| compound | symmetry | case | functional | volume [Å³/atom] |
|---|---|---|---|---|
| ZrSn2 | I41/amd | - | r²SCAN | 23.4 |
| HfTiPt9In | I4/mmm | at 4 GPa | GGA-PBEsol | 15.3 |
| rhombohedral SnS2 | #166 | -2.4% uniaxial strain along [1-100] | rev-vdW-DF2 | 23.2 |
| tetragonal Zr2TaCu3 | #123 | - | PET-OMat-S (machine-learned potential) | 16.6 |